Relaxed structures from a DFT study of these cases:
- a 2-atom Ni cluster on bare TaC(100)
- a single Ni adatom on bare TaC(100)
- a 3-atom Ni cluster on bare TaC(100)
- a 4-atom Ni cluster on bare TaC(100)
- a 5-atom Ni cluster on bare TaC(100)
- a 6-atom Ni cluster on bare TaC(100)

They can include metastable forms and reference structures, such as a clean host or a free molecule. Learned potentials proposed many of the starting structures, and made any amorphous part.

A slab (C52NiTa52), relaxed in r2SCAN+rVV10 with the first 52 atoms held:
105
Lattice="11.3545 0 0 0 11.3545 0 0 0 25.2" pbc="T T F"
C 0 0 2
Ta 2.184 0.437 2
C 4.367 0.873 2
Ta 6.551 1.31 2
C 8.734 1.747 2
Ta 10.918 2.184 2
C 1.747 2.62 2
Ta 3.93 3.057 2
C 6.114 3.494 2
Ta 8.298 3.93 2
C 10.481 4.367 2
Ta 1.31 4.804 2
C 3.494 5.24 2
Ta 5.677 5.677 2
C 7.861 6.114 2
Ta 10.044 6.551 2
C 0.873 6.987 2
Ta 3.057 7.424 2
C 5.24 7.861 2
Ta 7.424 8.298 2
C 9.608 8.734 2
Ta 0.437 9.171 2
C 2.62 9.608 2
Ta 4.804 10.044 2
C 6.987 10.481 2
Ta 9.171 10.918 2
Ta 0 0 4.227
C 2.184 0.437 4.227
Ta 4.367 0.873 4.227
C 6.551 1.31 4.227
Ta 8.734 1.747 4.227
C 10.918 2.184 4.227
Ta 1.747 2.62 4.227
C 3.93 3.057 4.227
Ta 6.114 3.494 4.227
C 8.298 3.93 4.227
Ta 10.481 4.367 4.227
C 1.31 4.804 4.227
Ta 3.494 5.24 4.227
C 5.677 5.677 4.227
Ta 7.861 6.114 4.227
C 10.044 6.551 4.227
Ta 0.873 6.987 4.227
C 3.057 7.424 4.227
Ta 5.24 7.861 4.227
C 7.424 8.298 4.227
Ta 9.608 8.734 4.227
C 0.437 9.171 4.227
Ta 2.62 9.608 4.227
C 4.804 10.044 4.227
Ta 6.987 10.481 4.227
C 9.171 10.918 4.227
Ta 2.183 0.437 6.393
Ta 6.551 1.308 6.4
Ta 10.929 2.202 6.418
Ta 3.91 3.057 6.41
Ta 8.299 3.931 6.394
Ta 5.671 5.677 6.406
Ta 10.051 6.535 6.409
Ta 3.055 7.419 6.406
Ta 7.424 8.302 6.401
Ta 0.438 9.164 6.405
Ta 4.807 10.045 6.404
Ta 9.167 10.918 6.399
C 11.352 0.001 6.473
C 4.367 0.873 6.477
C 8.736 1.748 6.472
C 1.748 2.614 6.501
C 6.109 3.492 6.472
C 10.474 4.367 6.501
Ta 1.306 4.8 6.468
C 3.495 5.241 6.478
C 7.859 6.116 6.476
C 0.873 6.989 6.479
C 5.241 7.862 6.475
C 9.609 8.732 6.473
C 2.623 9.606 6.473
C 6.988 10.481 6.473
Ta 8.732 1.737 8.544
Ta 6.116 3.49 8.54
Ta 7.849 6.125 8.548
Ta 5.239 7.87 8.549
Ta 9.605 8.733 8.545
Ta 2.624 9.613 8.543
Ta 6.992 10.481 8.547
Ta 11.342 11.345 8.543
Ta 4.381 0.872 8.55
Ta 1.766 2.567 8.618
Ta 10.422 4.37 8.618
C 1.34 4.848 8.646
Ta 3.534 5.257 8.559
Ta 0.876 7.032 8.56
C 2.183 0.437 8.727
C 6.546 1.309 8.725
C 10.901 2.163 8.697
C 3.94 3.053 8.721
C 8.298 3.929 8.728
C 5.688 5.679 8.735
C 10.039 6.561 8.721
C 3.064 7.432 8.73
C 7.425 8.3 8.726
C 0.435 9.18 8.736
C 4.804 10.043 8.723
C 9.167 10.921 8.725
Ni 1.008 4.354 10.334

A slab (C52NiTa52), relaxed in r2SCAN+rVV10 with the first 52 atoms held:
105
Lattice="11.3545 0 0 0 11.3545 0 0 0 25.2" pbc="T T F"
C 0 0 2
Ta 2.184 0.437 2
C 4.367 0.873 2
Ta 6.551 1.31 2
C 8.734 1.747 2
Ta 10.918 2.184 2
C 1.747 2.62 2
Ta 3.93 3.057 2
C 6.114 3.494 2
Ta 8.298 3.93 2
C 10.481 4.367 2
Ta 1.31 4.804 2
C 3.494 5.24 2
Ta 5.677 5.677 2
C 7.861 6.114 2
Ta 10.044 6.551 2
C 0.873 6.987 2
Ta 3.057 7.424 2
C 5.24 7.861 2
Ta 7.424 8.298 2
C 9.608 8.734 2
Ta 0.437 9.171 2
C 2.62 9.608 2
Ta 4.804 10.044 2
C 6.987 10.481 2
Ta 9.171 10.918 2
Ta 0 0 4.227
C 2.184 0.437 4.227
Ta 4.367 0.873 4.227
C 6.551 1.31 4.227
Ta 8.734 1.747 4.227
C 10.918 2.184 4.227
Ta 1.747 2.62 4.227
C 3.93 3.057 4.227
Ta 6.114 3.494 4.227
C 8.298 3.93 4.227
Ta 10.481 4.367 4.227
C 1.31 4.804 4.227
Ta 3.494 5.24 4.227
C 5.677 5.677 4.227
Ta 7.861 6.114 4.227
C 10.044 6.551 4.227
Ta 0.873 6.987 4.227
C 3.057 7.424 4.227
Ta 5.24 7.861 4.227
C 7.424 8.298 4.227
Ta 9.608 8.734 4.227
C 0.437 9.171 4.227
Ta 2.62 9.608 4.227
C 4.804 10.044 4.227
Ta 6.987 10.481 4.227
C 9.171 10.918 4.227
Ta 2.182 0.432 6.402
Ta 6.552 1.315 6.407
Ta 10.91 2.197 6.409
Ta 3.936 3.056 6.406
Ta 1.308 4.802 6.393
Ta 5.697 5.677 6.411
Ta 10.033 6.531 6.417
Ta 3.056 7.425 6.401
Ta 7.424 8.296 6.392
Ta 0.44 9.17 6.399
Ta 4.8 10.043 6.404
Ta 9.169 10.923 6.406
C 11.353 0.001 6.473
C 4.366 0.872 6.475
C 8.733 1.744 6.479
C 1.748 2.617 6.476
C 6.113 3.492 6.478
Ta 8.301 3.932 6.471
C 10.488 4.366 6.502
C 3.498 5.241 6.472
C 7.859 6.12 6.502
C 0.87 6.985 6.472
C 5.239 7.859 6.477
C 9.61 8.732 6.473
C 2.619 9.606 6.473
C 6.984 10.481 6.474
Ta 0.002 0 8.545
Ta 4.367 0.863 8.549
Ta 1.758 2.608 8.548
Ta 3.491 5.243 8.54
Ta 0.874 6.996 8.544
Ta 9.619 8.743 8.543
Ta 2.616 9.607 8.547
Ta 6.982 10.476 8.544
Ta 8.732 1.701 8.562
Ta 6.072 3.476 8.561
C 8.268 3.886 8.642
Ta 10.539 4.364 8.619
Ta 7.842 6.166 8.619
Ta 5.227 7.861 8.55
C 2.181 0.434 8.725
C 6.542 1.301 8.73
C 10.923 2.172 8.721
C 3.92 3.055 8.734
C 1.309 4.804 8.727
C 5.668 5.68 8.72
C 10.06 6.57 8.697
C 3.061 7.424 8.724
C 7.424 8.296 8.726
C 0.44 9.167 8.724
C 4.803 10.044 8.722
C 9.172 10.908 8.735
Ni 8.589 4.368 10.333

A slab (C52NiTa52), relaxed in RPBE with the first 52 atoms held:
105
Lattice="11.3545 0 0 0 11.3545 0 0 0 25.2" pbc="T T F"
C 0 0 2
Ta 2.184 0.437 2
C 4.367 0.873 2
Ta 6.551 1.31 2
C 8.734 1.747 2
Ta 10.918 2.184 2
C 1.747 2.62 2
Ta 3.93 3.057 2
C 6.114 3.494 2
Ta 8.298 3.93 2
C 10.481 4.367 2
Ta 1.31 4.804 2
C 3.494 5.24 2
Ta 5.677 5.677 2
C 7.861 6.114 2
Ta 10.044 6.551 2
C 0.873 6.987 2
Ta 3.057 7.424 2
C 5.24 7.861 2
Ta 7.424 8.298 2
C 9.608 8.734 2
Ta 0.437 9.171 2
C 2.62 9.608 2
Ta 4.804 10.044 2
C 6.987 10.481 2
Ta 9.171 10.918 2
Ta 0 0 4.227
C 2.184 0.437 4.227
Ta 4.367 0.873 4.227
C 6.551 1.31 4.227
Ta 8.734 1.747 4.227
C 10.918 2.184 4.227
Ta 1.747 2.62 4.227
C 3.93 3.057 4.227
Ta 6.114 3.494 4.227
C 8.298 3.93 4.227
Ta 10.481 4.367 4.227
C 1.31 4.804 4.227
Ta 3.494 5.24 4.227
C 5.677 5.677 4.227
Ta 7.861 6.114 4.227
C 10.044 6.551 4.227
Ta 0.873 6.987 4.227
C 3.057 7.424 4.227
Ta 5.24 7.861 4.227
C 7.424 8.298 4.227
Ta 9.608 8.734 4.227
C 0.437 9.171 4.227
Ta 2.62 9.608 4.227
C 4.804 10.044 4.227
Ta 6.987 10.481 4.227
C 9.171 10.918 4.227
Ta 2.183 0.433 6.437
Ta 6.551 1.315 6.443
Ta 10.912 2.194 6.444
Ta 3.934 3.057 6.441
Ta 1.309 4.803 6.429
Ta 5.692 5.676 6.446
Ta 10.036 6.537 6.45
Ta 3.056 7.426 6.436
Ta 7.424 8.297 6.428
Ta 0.441 9.172 6.434
Ta 4.801 10.044 6.438
Ta 9.17 10.921 6.441
C -0.001 0.002 6.5
C 4.366 0.873 6.502
C 8.734 1.745 6.508
C 1.748 2.618 6.503
C 6.114 3.493 6.507
Ta 8.301 3.933 6.495
C 10.486 4.367 6.53
C 3.497 5.242 6.498
C 7.859 6.118 6.53
C 0.872 6.987 6.5
C 5.24 7.861 6.504
C 9.61 8.733 6.5
C 2.62 9.607 6.5
C 6.985 10.482 6.5
Ta 4.366 0.866 8.606
Ta 8.733 1.704 8.62
Ta 1.755 2.611 8.605
Ta 6.074 3.48 8.619
Ta 3.491 5.244 8.596
Ta 0.876 6.995 8.601
Ta 5.231 7.861 8.606
Ta 9.617 8.742 8.6
Ta 2.618 9.607 8.604
Ta 6.982 10.477 8.6
Ta 0.003 11.353 8.602
C 8.275 3.898 8.706
Ta 10.53 4.366 8.673
Ta 7.847 6.159 8.673
C 2.181 0.435 8.797
C 6.544 1.304 8.801
C 10.922 2.173 8.792
C 3.92 3.056 8.806
C 1.31 4.805 8.799
C 5.668 5.68 8.791
C 10.058 6.567 8.767
C 3.061 7.424 8.796
C 7.425 8.298 8.799
C 0.439 9.167 8.797
C 4.804 10.045 8.794
C 9.172 10.909 8.806
Ni 8.546 4.301 10.461

A slab (C52Ni2Ta52), relaxed in r2SCAN+rVV10 with the first 52 atoms held:
106
Lattice="11.3545 0 0 0 11.3545 0 0 0 25.2" pbc="T T F"
C 0 0 2
Ta 2.184 0.437 2
C 4.367 0.873 2
Ta 6.551 1.31 2
C 8.734 1.747 2
Ta 10.918 2.184 2
C 1.747 2.62 2
Ta 3.93 3.057 2
C 6.114 3.494 2
Ta 8.298 3.93 2
C 10.481 4.367 2
Ta 1.31 4.804 2
C 3.494 5.24 2
Ta 5.677 5.677 2
C 7.861 6.114 2
Ta 10.044 6.551 2
C 0.873 6.987 2
Ta 3.057 7.424 2
C 5.24 7.861 2
Ta 7.424 8.298 2
C 9.608 8.734 2
Ta 0.437 9.171 2
C 2.62 9.608 2
Ta 4.804 10.044 2
C 6.987 10.481 2
Ta 9.171 10.918 2
Ta 0 0 4.227
C 2.184 0.437 4.227
Ta 4.367 0.873 4.227
C 6.551 1.31 4.227
Ta 8.734 1.747 4.227
C 10.918 2.184 4.227
Ta 1.747 2.62 4.227
C 3.93 3.057 4.227
Ta 6.114 3.494 4.227
C 8.298 3.93 4.227
Ta 10.481 4.367 4.227
C 1.31 4.804 4.227
Ta 3.494 5.24 4.227
C 5.677 5.677 4.227
Ta 7.861 6.114 4.227
C 10.044 6.551 4.227
Ta 0.873 6.987 4.227
C 3.057 7.424 4.227
Ta 5.24 7.861 4.227
C 7.424 8.298 4.227
Ta 9.608 8.734 4.227
C 0.437 9.171 4.227
Ta 2.62 9.608 4.227
C 4.804 10.044 4.227
Ta 6.987 10.481 4.227
C 9.171 10.918 4.227
Ta 2.198 0.432 6.397
Ta 10.914 2.185 6.392
Ta 3.94 3.047 6.397
Ta 8.3 3.924 6.402
Ta 1.306 4.807 6.398
Ta 5.677 5.677 6.388
Ta 10.049 6.547 6.398
Ta 3.055 7.429 6.402
Ta 7.415 8.306 6.396
Ta 0.44 9.169 6.392
Ta 9.156 10.922 6.397
C 0 0 6.473
C 4.357 0.88 6.508
Ta 6.539 1.295 6.486
C 8.735 1.748 6.485
C 1.747 2.622 6.476
C 6.118 3.495 6.486
C 10.481 4.366 6.473
C 3.492 5.24 6.474
C 7.862 6.114 6.474
C 0.873 6.988 6.473
C 5.237 7.859 6.486
C 9.607 8.732 6.476
C 2.62 9.606 6.485
Ta 4.816 10.059 6.486
C 6.998 10.474 6.508
Ta 0 0 8.537
Ta 1.726 2.633 8.544
Ta 10.478 4.376 8.546
Ta 3.487 5.237 8.542
Ta 7.868 6.118 8.542
Ta 0.876 6.978 8.545
Ta 9.629 8.721 8.544
C 6.585 1.355 8.616
Ta 8.771 1.772 8.57
Ta 6.127 3.538 8.57
Ta 5.228 7.816 8.57
Ta 2.584 9.582 8.571
C 4.77 9.999 8.616
C 2.175 0.443 8.72
Ta 4.294 0.924 8.654
C 10.927 2.184 8.731
C 3.922 3.064 8.72
C 8.307 3.936 8.726
C 1.312 4.806 8.722
C 5.677 5.677 8.739
C 10.043 6.548 8.722
C 3.048 7.418 8.726
C 7.432 8.29 8.72
C 0.427 9.17 8.731
Ta 7.061 10.43 8.654
C 9.179 10.911 8.72
Ni 6.316 0.968 10.346
Ni 5.039 10.387 10.346

A slab (C52Ni2Ta52), relaxed in RPBE with the first 52 atoms held:
106
Lattice="11.3545 0 0 0 11.3545 0 0 0 25.2" pbc="T T F"
C 0 0 2
Ta 2.184 0.437 2
C 4.367 0.873 2
Ta 6.551 1.31 2
C 8.734 1.747 2
Ta 10.918 2.184 2
C 1.747 2.62 2
Ta 3.93 3.057 2
C 6.114 3.494 2
Ta 8.298 3.93 2
C 10.481 4.367 2
Ta 1.31 4.804 2
C 3.494 5.24 2
Ta 5.677 5.677 2
C 7.861 6.114 2
Ta 10.044 6.551 2
C 0.873 6.987 2
Ta 3.057 7.424 2
C 5.24 7.861 2
Ta 7.424 8.298 2
C 9.608 8.734 2
Ta 0.437 9.171 2
C 2.62 9.608 2
Ta 4.804 10.044 2
C 6.987 10.481 2
Ta 9.171 10.918 2
Ta 0 0 4.227
C 2.184 0.437 4.227
Ta 4.367 0.873 4.227
C 6.551 1.31 4.227
Ta 8.734 1.747 4.227
C 10.918 2.184 4.227
Ta 1.747 2.62 4.227
C 3.93 3.057 4.227
Ta 6.114 3.494 4.227
C 8.298 3.93 4.227
Ta 10.481 4.367 4.227
C 1.31 4.804 4.227
Ta 3.494 5.24 4.227
C 5.677 5.677 4.227
Ta 7.861 6.114 4.227
C 10.044 6.551 4.227
Ta 0.873 6.987 4.227
C 3.057 7.424 4.227
Ta 5.24 7.861 4.227
C 7.424 8.298 4.227
Ta 9.608 8.734 4.227
C 0.437 9.171 4.227
Ta 2.62 9.608 4.227
C 4.804 10.044 4.227
Ta 6.987 10.481 4.227
C 9.171 10.918 4.227
Ta 2.196 0.433 6.432
Ta 10.915 2.186 6.427
Ta 3.938 3.05 6.431
Ta 8.3 3.925 6.438
Ta 1.306 4.807 6.432
Ta 5.677 5.677 6.422
Ta 10.048 6.547 6.433
Ta 3.055 7.429 6.438
Ta 7.416 8.305 6.431
Ta 0.439 9.168 6.427
Ta 9.159 10.922 6.432
C 0 0 6.498
C 4.359 0.879 6.537
Ta 6.541 1.297 6.512
C 8.735 1.748 6.512
C 1.747 2.622 6.502
C 6.117 3.495 6.513
C 10.481 4.367 6.499
C 3.492 5.241 6.5
C 7.862 6.114 6.5
C 0.874 6.987 6.499
C 5.238 7.859 6.513
C 9.608 8.732 6.502
C 2.619 9.606 6.512
Ta 4.814 10.057 6.512
C 6.996 10.475 6.537
Ta 0 0 8.591
Ta 8.771 1.768 8.627
Ta 1.73 2.632 8.6
Ta 6.125 3.536 8.626
Ta 10.48 4.375 8.602
Ta 3.486 5.239 8.598
Ta 7.868 6.116 8.598
Ta 0.875 6.979 8.602
Ta 5.23 7.818 8.626
Ta 9.624 8.723 8.6
Ta 2.584 9.586 8.627
Ta 4.302 0.919 8.71
C 6.579 1.348 8.684
C 4.775 10.007 8.684
Ta 7.052 10.435 8.71
C 2.174 0.442 8.791
C 10.928 2.184 8.802
C 3.924 3.066 8.792
C 8.306 3.935 8.799
C 1.312 4.806 8.794
C 5.677 5.677 8.809
C 10.042 6.548 8.794
C 3.048 7.419 8.798
C 7.431 8.289 8.792
C 0.427 9.17 8.802
C 9.18 10.912 8.791
Ni 6.332 0.992 10.464
Ni 5.023 10.363 10.464

A slab (C52Ni3Ta52), relaxed in r2SCAN+rVV10 with the first 52 atoms held:
107
Lattice="11.3545 0 0 0 11.3545 0 0 0 25.2" pbc="T T F"
C 0 0 2
Ta 2.184 0.437 2
C 4.367 0.873 2
Ta 6.551 1.31 2
C 8.734 1.747 2
Ta 10.918 2.184 2
C 1.747 2.62 2
Ta 3.93 3.057 2
C 6.114 3.494 2
Ta 8.298 3.93 2
C 10.481 4.367 2
Ta 1.31 4.804 2
C 3.494 5.24 2
Ta 5.677 5.677 2
C 7.861 6.114 2
Ta 10.044 6.551 2
C 0.873 6.987 2
Ta 3.057 7.424 2
C 5.24 7.861 2
Ta 7.424 8.298 2
C 9.608 8.734 2
Ta 0.437 9.171 2
C 2.62 9.608 2
Ta 4.804 10.044 2
C 6.987 10.481 2
Ta 9.171 10.918 2
Ta 0 0 4.227
C 2.184 0.437 4.227
Ta 4.367 0.873 4.227
C 6.551 1.31 4.227
Ta 8.734 1.747 4.227
C 10.918 2.184 4.227
Ta 1.747 2.62 4.227
C 3.93 3.057 4.227
Ta 6.114 3.494 4.227
C 8.298 3.93 4.227
Ta 10.481 4.367 4.227
C 1.31 4.804 4.227
Ta 3.494 5.24 4.227
C 5.677 5.677 4.227
Ta 7.861 6.114 4.227
C 10.044 6.551 4.227
Ta 0.873 6.987 4.227
C 3.057 7.424 4.227
Ta 5.24 7.861 4.227
C 7.424 8.298 4.227
Ta 9.608 8.734 4.227
C 0.437 9.171 4.227
Ta 2.62 9.608 4.227
C 4.804 10.044 4.227
Ta 6.987 10.481 4.227
C 9.171 10.918 4.227
Ta 2.187 0.436 6.392
Ta 6.546 1.316 6.399
Ta 10.915 2.197 6.391
Ta 3.931 3.06 6.395
Ta 5.691 5.674 6.396
Ta 3.042 7.414 6.397
Ta 7.431 8.295 6.388
Ta 0.437 9.157 6.388
Ta 4.805 10.047 6.394
Ta 9.168 10.919 6.385
C 0 -0.001 6.473
C 4.366 0.874 6.472
C 8.731 1.742 6.482
C 1.75 2.615 6.48
C 6.115 3.494 6.486
Ta 8.311 3.943 6.476
C 10.484 4.354 6.495
Ta 1.292 4.812 6.475
C 3.495 5.239 6.486
C 7.855 6.125 6.5
Ta 10.049 6.526 6.5
C 0.875 6.995 6.5
C 5.239 7.861 6.473
C 9.61 8.733 6.481
C 2.622 9.605 6.473
C 6.986 10.484 6.471
Ta 4.38 0.867 8.545
Ta 5.22 7.874 8.541
Ta 2.63 9.628 8.542
Ta 6.975 10.475 8.539
Ta 0.004 11.352 8.535
Ta 8.72 1.689 8.563
Ta 1.782 2.57 8.559
Ta 6.09 3.475 8.571
C 8.274 3.884 8.635
C 1.348 4.763 8.637
Ta 3.523 5.235 8.567
Ta 7.794 6.186 8.63
C 10.033 6.617 8.633
Ta 0.909 7.074 8.632
Ta 9.599 8.781 8.559
C 2.185 0.424 8.724
C 6.543 1.305 8.726
C 10.921 2.158 8.717
C 3.931 3.048 8.733
Ta 10.502 4.26 8.669
C 5.672 5.683 8.732
C 3.066 7.429 8.725
C 7.417 8.31 8.725
C 0.443 9.178 8.724
C 4.805 10.045 8.719
C 9.17 10.919 8.735
Ni 8.55 4.36 10.357
Ni 0.91 5.112 10.358
Ni 10.131 6.102 10.36

A slab (C52Ni3Ta52), relaxed in r2SCAN+rVV10 with the first 52 atoms held:
107
Lattice="11.3545 0 0 0 11.3545 0 0 0 25.2" pbc="T T F"
C 0 0 2
Ta 2.184 0.437 2
C 4.367 0.873 2
Ta 6.551 1.31 2
C 8.734 1.747 2
Ta 10.918 2.184 2
C 1.747 2.62 2
Ta 3.93 3.057 2
C 6.114 3.494 2
Ta 8.298 3.93 2
C 10.481 4.367 2
Ta 1.31 4.804 2
C 3.494 5.24 2
Ta 5.677 5.677 2
C 7.861 6.114 2
Ta 10.044 6.551 2
C 0.873 6.987 2
Ta 3.057 7.424 2
C 5.24 7.861 2
Ta 7.424 8.298 2
C 9.608 8.734 2
Ta 0.437 9.171 2
C 2.62 9.608 2
Ta 4.804 10.044 2
C 6.987 10.481 2
Ta 9.171 10.918 2
Ta 0 0 4.227
C 2.184 0.437 4.227
Ta 4.367 0.873 4.227
C 6.551 1.31 4.227
Ta 8.734 1.747 4.227
C 10.918 2.184 4.227
Ta 1.747 2.62 4.227
C 3.93 3.057 4.227
Ta 6.114 3.494 4.227
C 8.298 3.93 4.227
Ta 10.481 4.367 4.227
C 1.31 4.804 4.227
Ta 3.494 5.24 4.227
C 5.677 5.677 4.227
Ta 7.861 6.114 4.227
C 10.044 6.551 4.227
Ta 0.873 6.987 4.227
C 3.057 7.424 4.227
Ta 5.24 7.861 4.227
C 7.424 8.298 4.227
Ta 9.608 8.734 4.227
C 0.437 9.171 4.227
Ta 2.62 9.608 4.227
C 4.804 10.044 4.227
Ta 6.987 10.481 4.227
C 9.171 10.918 4.227
Ta 2.184 0.441 6.392
Ta 6.559 1.296 6.397
Ta 10.915 2.183 6.395
Ta 3.926 3.057 6.394
Ta 8.3 3.945 6.396
Ta 1.304 4.799 6.399
Ta 5.679 5.684 6.388
Ta 3.055 7.421 6.384
Ta 0.422 9.167 6.392
Ta 4.817 10.044 6.387
C 0.005 0.003 6.48
C 4.369 0.874 6.472
C 8.735 1.748 6.485
C 1.746 2.62 6.471
C 6.113 3.492 6.473
C 10.48 4.366 6.486
C 3.491 5.239 6.471
C 7.85 6.108 6.5
Ta 10.03 6.563 6.477
C 0.877 6.984 6.482
C 5.239 7.862 6.481
Ta 7.448 8.302 6.498
C 9.62 8.735 6.495
C 2.62 9.608 6.473
C 6.98 10.484 6.499
Ta 9.163 10.899 6.475
Ta 4.346 0.883 8.541
Ta 1.753 2.633 8.545
Ta 6.1 3.472 8.541
Ta 3.5 5.228 8.539
Ta 2.622 9.611 8.535
Ta 0.05 0.035 8.56
Ta 8.739 1.776 8.566
Ta 10.5 4.343 8.57
Ta 7.787 6.048 8.63
C 10.09 6.526 8.635
Ta 0.932 6.973 8.563
Ta 5.193 7.853 8.558
C 7.358 8.286 8.633
Ta 6.9 10.517 8.629
C 9.21 10.956 8.635
C 2.196 0.438 8.725
C 6.545 1.319 8.725
C 10.926 2.184 8.735
C 3.929 3.058 8.72
C 8.291 3.925 8.73
C 1.315 4.796 8.726
C 5.665 5.67 8.725
C 3.055 7.423 8.736
Ta 9.715 8.755 8.669
C 0.462 9.174 8.717
C 4.797 10.05 8.724
Ni 9.614 6.802 10.357
Ni 7.874 8.383 10.361
Ni 8.863 10.517 10.356

A slab (C52Ni3Ta52), relaxed in RPBE with the first 52 atoms held:
107
Lattice="11.3545 0 0 0 11.3545 0 0 0 25.2" pbc="T T F"
C 0 0 2
Ta 2.184 0.437 2
C 4.367 0.873 2
Ta 6.551 1.31 2
C 8.734 1.747 2
Ta 10.918 2.184 2
C 1.747 2.62 2
Ta 3.93 3.057 2
C 6.114 3.494 2
Ta 8.298 3.93 2
C 10.481 4.367 2
Ta 1.31 4.804 2
C 3.494 5.24 2
Ta 5.677 5.677 2
C 7.861 6.114 2
Ta 10.044 6.551 2
C 0.873 6.987 2
Ta 3.057 7.424 2
C 5.24 7.861 2
Ta 7.424 8.298 2
C 9.608 8.734 2
Ta 0.437 9.171 2
C 2.62 9.608 2
Ta 4.804 10.044 2
C 6.987 10.481 2
Ta 9.171 10.918 2
Ta 0 0 4.227
C 2.184 0.437 4.227
Ta 4.367 0.873 4.227
C 6.551 1.31 4.227
Ta 8.734 1.747 4.227
C 10.918 2.184 4.227
Ta 1.747 2.62 4.227
C 3.93 3.057 4.227
Ta 6.114 3.494 4.227
C 8.298 3.93 4.227
Ta 10.481 4.367 4.227
C 1.31 4.804 4.227
Ta 3.494 5.24 4.227
C 5.677 5.677 4.227
Ta 7.861 6.114 4.227
C 10.044 6.551 4.227
Ta 0.873 6.987 4.227
C 3.057 7.424 4.227
Ta 5.24 7.861 4.227
C 7.424 8.298 4.227
Ta 9.608 8.734 4.227
C 0.437 9.171 4.227
Ta 2.62 9.608 4.227
C 4.804 10.044 4.227
Ta 6.987 10.481 4.227
C 9.171 10.918 4.227
Ta 2.188 0.436 6.426
Ta 6.546 1.315 6.435
Ta 10.915 2.195 6.426
Ta 3.93 3.058 6.43
Ta 5.689 5.675 6.431
Ta 3.046 7.417 6.431
Ta 7.43 8.296 6.423
Ta 0.437 9.159 6.423
Ta 4.805 10.047 6.428
Ta 9.168 10.919 6.419
C 0 -0.001 6.498
C 4.367 0.874 6.498
C 8.731 1.743 6.509
C 1.749 2.616 6.506
C 6.114 3.494 6.513
Ta 8.309 3.942 6.501
C 10.483 4.356 6.526
Ta 1.294 4.811 6.5
C 3.495 5.239 6.512
C 7.856 6.123 6.529
Ta 10.048 6.53 6.521
C 0.876 6.994 6.529
C 5.239 7.862 6.5
C 9.609 8.734 6.509
C 2.622 9.606 6.499
C 6.986 10.483 6.497
Ta 4.377 0.867 8.601
Ta 8.723 1.694 8.619
Ta 1.775 2.573 8.615
Ta 6.088 3.477 8.627
Ta 3.523 5.237 8.622
Ta 5.226 7.874 8.597
Ta 9.601 8.778 8.616
Ta 2.629 9.624 8.598
Ta 6.976 10.477 8.595
Ta 0.004 11.351 8.59
C 8.273 3.892 8.703
Ta 10.497 4.278 8.731
C 1.344 4.771 8.705
Ta 7.8 6.178 8.685
C 10.036 6.604 8.695
Ta 0.909 7.064 8.687
C 2.184 0.425 8.795
C 6.543 1.306 8.798
C 10.921 2.16 8.785
C 3.928 3.049 8.805
C 5.672 5.683 8.801
C 3.068 7.429 8.796
C 7.418 8.31 8.797
C 0.442 9.178 8.795
C 4.805 10.046 8.791
C 9.171 10.919 8.805
Ni 8.537 4.321 10.477
Ni 0.935 5.081 10.478
Ni 10.121 6.143 10.476

A slab (C52Ni4Ta52), relaxed in r2SCAN+rVV10 with the first 52 atoms held:
108
Lattice="11.3545 0 0 0 11.3545 0 0 0 25.2" pbc="T T F"
C 0 0 2
Ta 2.184 0.437 2
C 4.367 0.873 2
Ta 6.551 1.31 2
C 8.734 1.747 2
Ta 10.918 2.184 2
C 1.747 2.62 2
Ta 3.93 3.057 2
C 6.114 3.494 2
Ta 8.298 3.93 2
C 10.481 4.367 2
Ta 1.31 4.804 2
C 3.494 5.24 2
Ta 5.677 5.677 2
C 7.861 6.114 2
Ta 10.044 6.551 2
C 0.873 6.987 2
Ta 3.057 7.424 2
C 5.24 7.861 2
Ta 7.424 8.298 2
C 9.608 8.734 2
Ta 0.437 9.171 2
C 2.62 9.608 2
Ta 4.804 10.044 2
C 6.987 10.481 2
Ta 9.171 10.918 2
Ta 0 0 4.227
C 2.184 0.437 4.227
Ta 4.367 0.873 4.227
C 6.551 1.31 4.227
Ta 8.734 1.747 4.227
C 10.918 2.184 4.227
Ta 1.747 2.62 4.227
C 3.93 3.057 4.227
Ta 6.114 3.494 4.227
C 8.298 3.93 4.227
Ta 10.481 4.367 4.227
C 1.31 4.804 4.227
Ta 3.494 5.24 4.227
C 5.677 5.677 4.227
Ta 7.861 6.114 4.227
C 10.044 6.551 4.227
Ta 0.873 6.987 4.227
C 3.057 7.424 4.227
Ta 5.24 7.861 4.227
C 7.424 8.298 4.227
Ta 9.608 8.734 4.227
C 0.437 9.171 4.227
Ta 2.62 9.608 4.227
C 4.804 10.044 4.227
Ta 6.987 10.481 4.227
C 9.171 10.918 4.227
C -0.001 0.002 6.438
Ta 6.562 1.31 6.393
Ta 3.927 3.051 6.396
Ta 8.305 3.928 6.396
Ta 1.309 4.794 6.393
Ta 5.677 5.678 6.392
Ta 10.045 6.563 6.393
Ta 3.049 7.429 6.396
Ta 7.427 8.305 6.396
Ta 4.792 10.046 6.393
Ta 2.172 0.434 6.467
C 4.37 0.874 6.485
C 8.729 1.756 6.496
Ta 10.921 2.174 6.467
C 1.755 2.627 6.496
C 6.117 3.496 6.474
C 10.482 4.372 6.485
C 3.495 5.239 6.474
C 7.859 6.117 6.474
C 0.872 6.985 6.485
C 5.237 7.861 6.474
C 9.599 8.73 6.497
Ta 0.433 9.183 6.467
C 2.625 9.601 6.497
C 6.984 10.483 6.485
Ta 9.181 10.922 6.467
Ta 6.098 3.506 8.544
Ta 3.504 5.257 8.544
Ta 7.85 6.1 8.544
Ta 5.255 7.851 8.544
Ta -0.001 0.001 8.598
C 2.23 0.444 8.64
Ta 4.398 0.882 8.565
Ta 8.669 1.794 8.612
C 10.912 2.231 8.64
Ta 1.793 2.686 8.612
Ta 10.473 4.399 8.565
Ta 0.881 6.958 8.565
Ta 9.561 8.671 8.612
C 0.442 9.125 8.64
Ta 2.685 9.563 8.612
Ta 6.956 10.475 8.564
C 9.124 10.913 8.64
C 6.549 1.318 8.734
C 3.942 3.063 8.726
C 8.293 3.943 8.726
C 1.316 4.806 8.734
C 5.677 5.678 8.715
C 10.038 6.55 8.734
C 3.061 7.413 8.726
C 7.412 8.294 8.726
C 4.805 10.039 8.734
Ni 1.692 0.347 10.373
Ni 11.008 1.695 10.373
Ni 0.346 9.662 10.373
Ni 9.662 11.01 10.373
